Calculated properties

Compound & Case & Method & Remark & Result \\
\hline
amorphous Al2O3 with 7.2 OH per nm² & reaction O-H* + MoO2Cl2 → O-MoO2Cl* + HCl at a full inhibitor layer of (dimethylamino)dimethyl(octyl)silane (bound by SiMe2(nOct)(NMe2) + H* → SiC10H23* + C2H7N; 2.7 per nm²), less one molecule per cell,, 1.11 nm² cell, gas at 10 Pa & transition-state theory on r2SCAN+rVV10 & not checked against measurements; from a constrained structure, not a true saddle; one patch of a glass that a learned potential made; the slab has a lower form; the top may be a constrained point on the way into the layer; with estimated vibrations & log10 k$_{fwd}$ (k$_{fwd}$ in s⁻¹, adsorbed reactant) at 400 °C 10.7; log10 γ (γ = reaction probability per collision) at 400 °C -3.0 \\
a-MoO$_3$ surface (4.1 OH nm⁻²) representing the native oxide of molybdenum & reaction Ru(tmm)(CO)3 → Ru(tmm)(CO)2* + CO (Ru(tmm)(CO)3 = tricarbonyl(trimethylenemethane)ruthenium) at a full inhibitor layer of butylphosphonic acid (bound by BuPO3H2 + OH* → PC4H10O3* + H2O; 3.4 per nm²), simulation cell cross-section 1.46 nm² & optB88-vdW//r2SCAN+rVV10 & not checked against measurements; from a constrained structure, not a true saddle; one patch of a glass that a learned potential made & energy of the transition state with respect to the separated reactants 1.52 eV; energy barrier with respect to the adsorbed state 2.24 eV; inhibitor-induced shift in transition-state energy (inhibited minus uninhibited surface, each at its best site) 1.04 eV \\
pristine Pt(111) & reaction MoO2Cl2 → MoO2Cl* + Cl* at a full inhibitor layer of pyridine (bound by pyridine → C5H4N* + ½ H2; 4.2 per nm²), simulation cell cross-section 1.67 nm² & optB88-vdW//r2SCAN+rVV10 & not checked against measurements; from a constrained structure, not a true saddle; the inhibitors move aside, over an unknown barrier; the top may be a constrained point on the way into the layer & energy of the transition state with respect to the separated reactants -0.09 eV; inhibitor-induced shift in transition-state energy (inhibited minus uninhibited surface, each at its best site) 1.02 eV \\
pristine Ru(0001) & reaction C2F3O2* + H2 → CF3COOH + H* at a full inhibitor layer of CF3COOH (bound by CF3COOH → C2O2F3* + ½ H2; 6.3 per nm²), 1.57 nm² periodic slab, gas held at 10 Pa & transition-state theory on r2SCAN+rVV10 & this method missed its lab check on layers' densities and losses & activation energy of the reaction from the adsorbed state, from the local Arrhenius slope at 250 °C 0.87 eV; log₁₀ of the Arrhenius prefactor for the surface reaction starting from the adsorbed state, in s⁻¹, at 250 °C 12.7; log10 k$_{fwd}$ (k$_{fwd}$ in s⁻¹, adsorbed reactant) at 250 °C 4.3; log10 of the reverse rate constant in s⁻¹ at 250 °C 8.1; Arrhenius desorption energy E$_{des}$ of the gaseous product, T = 250 °C 0.70 eV; base-10 logarithm of the Arrhenius A factor for release of the gaseous product from the surface, in s⁻¹, at 250 °C 19.4 \\
Si0.5Ge0.5(100)-(2×1), with one H on each dimer atom & reaction Si-H* + MoO2Cl2 → Si-Cl* + MoHO2Cl, 1.22 nm² cell, gas at 10 Pa & transition-state theory on rev-vdW-DF2//r2SCAN+rVV10 & this method missed its lab check on sticking probabilities; one random arrangement of the alloy; with estimated vibrations & log10 k$_{fwd}$ (k$_{fwd}$ in s⁻¹, adsorbed reactant) at 250 °C 4.0 \\
pristine W(110) & reaction MoO2(acac)2 → C10H13MoO6* + H* (by C-H scission; MoO2(acac)2 = bis(acetylacetonato)dioxomolybdenum) at a full inhibitor layer of bis(dimethylamino)dimethylsilane (bound by SiMe2(NMe2)2 → SiC4H12N* + C2H6N*; 1.3 per nm²), less one molecule per cell,, 1.48 nm² periodic slab, gas held at 10 Pa & transition-state theory on optB88-vdW//r2SCAN+rVV10 & not checked against measurements; assumes that the H is carried off; with estimated vibrations & log10 of the net rate per site in s⁻¹ at 150 °C, ignoring competing reactions 4.2; log10 of the net rate per site in s⁻¹ at 250 °C, ignoring competing reactions 4.1; log10 of the net rate per site in s⁻¹ at 350 °C, ignoring competing reactions 4.1 \\
TiN(111), with a full layer of O in the places of the next N, and H on one O in three & reaction C5H13O2Si* + H2 → C5H14O2Si + H* at a full inhibitor layer of trimethoxy(propyl)silane (bound by Si(nPr)(OMe)3 + H* → SiC5H13O2* + CH4O; 1.8 per nm²), 1.62 nm² cell, gas at 10 Pa & transition-state theory on optB88-vdW//r2SCAN+rVV10 & r2SCAN+rVV10 missed its lab check on layers' densities and losses; a lower path may exist; with estimated vibrations & log10 k$_{fwd}$ (k$_{fwd}$ in s⁻¹, adsorbed reactant) at 250 °C -17.5 \\
disordered RuO2 layer on Ru(0001), with 3.8 OH per nm² (a model of ruthenium's native oxide) & reaction Ru(chd)(CO)3 → C9H7O3Ru* + H* (by C-H scission; Ru(chd)(CO)3 = tricarbonyl(1,3-cyclohexadiene)ruthenium), 1.57 nm² cell & r2SCAN+rVV10 & this method missed its lab check on barriers; a lower, reacted state exists; one patch of a glass that a learned potential made & energy barrier with respect to the adsorbed state 1.12 eV \\
hydroxylated monoclinic HfO2(-111), with 2.3 terminal OH and 2.3 bridging OH per nm² & reaction MoCl5 → MoCl4* + Cl*, 1.31 nm² cell & r2SCAN+rVV10 & not checked against measurements; other bonds change too & reaction energy from the separated reactants to the adsorbed products -3.80 eV \\
pristine Cu(111) & reaction C2H5S2* → C2H4S + SH* at a full inhibitor layer of 1,2-ethanedithiol (bound by ethanedithiol → C2H5S2* + ½ H2; 6.1 per nm²), simulation cell cross-section 1.48 nm² & transition-state theory on optB88-vdW//r2SCAN+rVV10 & r2SCAN+rVV10 missed its lab check on layers' densities and losses; with estimated vibrations & Arrhenius desorption energy E$_{des}$ of the gaseous product, T = 250 °C 0.54 eV; lg(k$_{des}$/s⁻¹) for gaseous product desorption, T = 250 °C 11.9 \\
amorphous TiO$_2$, 4.1 OH per nm², after the RuCpEt(CO)2 reaction O-H* + RuCpEt(CO)2 → O-Ru(C$_5$H$_5$)(CO)$_2$* + C$_2$H$_6$ & reaction Ru(C5H5)(CO)2* + H2 → RuH(C5H5)(CO)2* + H* (with that H on an atom that held the fragment), simulation cell cross-section 1.46 nm² & HSE06-D3(BJ)//r2SCAN+rVV10 & not checked against measurements; one patch of a glass that a learned potential made & energy barrier with respect to the adsorbed state 1.32 eV; energy of the transition state with respect to the separated reactants 1.20 eV \\
amorphous Si$_3$N$_4$ film surface with NH$_2$ and NH site densities of 4.3 and 4.3 nm⁻², respectively & MoCl5 adsorbed on a full inhibitor layer of butyltrihydroxysilane (bound by Si(nBu)(OH)3 + NH2* → SiC4H11O3* + NH3; 3.4 per nm²), simulation cell cross-section 1.16 nm² & transition-state theory on rev-vdW-DF2//r2SCAN+rVV10 & not checked against measurements; its electronic state is in doubt; one patch of a glass that a learned potential made; the slab has a lower form; with estimated vibrations & base-10 logarithm of the rate constant for desorption of the intact molecule in s⁻¹ at 250 °C 12.5 \\